DFT results

Crystal; Symmetry; System; Method; Remark; Highest phonon wavenumber at q = 0 (without LO–TO splitting) [1/cm]; experimental value
Pd3NiNb4Ta4; No. 107; under an applied pressure of 3 GPa; r2SCAN meta-GGA; without LO-TO splitting; 259; -
CuAg2AsS4; No. 82; -; r2SCAN meta-GGA; without LO-TO splitting; 349; -
CdN6; No. 5; -; DFT (PBEsol); without LO-TO splitting; 2172; -
Mo2SeTe3; No. 6; uniaxial strain ε = +3% along [100]; r2SCAN+D3(BJ); without LO-TO splitting; 314; -
CuYIn; P63/mmc; -; HISS; without LO-TO splitting; 187; -
Pb3Pt4Ti4Si; No. 25; -; PET-OMat-S (machine-learned potential); without LO-TO splitting; 315; -
RuPd2NiGe2; P-4m2; +1.5% uniaxial strain along [001]; r2SCAN meta-GGA; without LO-TO splitting; 276; -
AlGa3P3Sb; No. 8; -; GFN1-xTB (tight binding); without LO-TO splitting; 371; -
NbTaAsP; No. 7; biaxial ε_∥ = +0.5%, (010) plane; SOGGA; without LO-TO splitting; 382; -
GaAlIn2As2Sb2; No. 6; using the In2AlGaP2Sb2 cell parameters; r2SCAN meta-GGA; without LO-TO splitting; 352; -
GaZr2Sb3; No. 115; -; r2SCAN meta-GGA; without LO-TO splitting; 200; -
NbIrPb; F-43m; -; DFT (PBEsol); without LO-TO splitting; 182; -
LuZrTi4Co6; I4/mmm; -; r2SCAN meta-GGA; without LO-TO splitting; 315; -
Rh2Pd; No. 139; -; PET-OMat-S (machine-learned potential); without LO-TO splitting; 218; -
Sc2Ge; No. 194; -; r2SCAN meta-GGA; without LO-TO splitting; 271; -
AlGaZnSeTe3; No. 1; using the ZnInAlSeTe3 cell parameters; HSE06 hybrid DFT; without LO-TO splitting; 327; -
Zn2AgV; No. 123; -; HSE06 hybrid DFT; without LO-TO splitting; 231; -
Ti2Se3; No. 167; -; r2SCAN meta-GGA; without LO-TO splitting; 315; -
AgYSr2S4; No. 10; -; SevenNet-l3i5 (machine-learned potential); without LO-TO splitting; 275; -
MoSeTe; No. 164; -; rVV10; without LO-TO splitting; 270; -
TaBTe; No. 166; -; r2SCAN+D3(BJ); without LO-TO splitting; 588; -
Ti2ZrS4Se2; P3m1; -0.5% biaxial strain in the (0001) plane; rVV10; without LO-TO splitting; 342; -
WSnCaO6; No. 149; -; r2SCAN+D3(BJ)-ATM; without LO-TO splitting; 785; -
Ni6VTi; No. 65; -; DFT (PBEsol); without LO-TO splitting; 296; -
Ti2ZrTe6; No. 162; -; BEEF-vdW; without LO-TO splitting; 236; -
vanadium dioxide (VO2); No. 225; -; DFT-LDA; without LO-TO splitting; 589; VO2 (low-temperature phase, P21/c): highest zone-centre phonon = 710 cm⁻¹ (infrared-active, E perpendicular to a_m, infrared spectroscopy)
MgB2C2; No. 140; -; DFT-LDA; without LO-TO splitting; 1414; -
GaIrTiSc; No. 99; -; MACE-MPA-0 (machine-learned potential); without LO-TO splitting; 251; -
Hf4Cr; I4/m; on the lattice of Ta4Cr; r2SCAN meta-GGA; without LO-TO splitting; 269; -
TaZrScO6; No. 102; biaxial ε_∥ = -1.2%, (001) plane; HSE06 hybrid DFT; without LO-TO splitting; 860; -
Sn2O3; C2/m; -2% biaxial strain in the (001) plane; rVV10; without LO-TO splitting; 619; -
VRu2; Immm; on the lattice of VNi2; HISS; without LO-TO splitting; 358; -